Calculated properties

formula & symmetry & case & functional & density of states within about 0.4 eV of the Fermi level [states/eV per atom] \\
\hline
tetragonal Zr-In compound Zr₃In & I4/mmm & neutral Zr vacancy (VZr) (site 1 of 2), supercell of 36 atoms & BEEF-vdW & 1.024 \\